DFT results

Crystal, System, Method, Remark, Adsorption energy E_ads (negative = exothermic) [eV]
"CH4 adsorbed on hydroxylated m-HfO2(001), 7.6 bridging OH nm⁻²", "non-dissociative adsorption, θ = 0.95 nm⁻²", rev-vdW-DF2//r2SCAN+rVV10, not checked against measurements, -0.18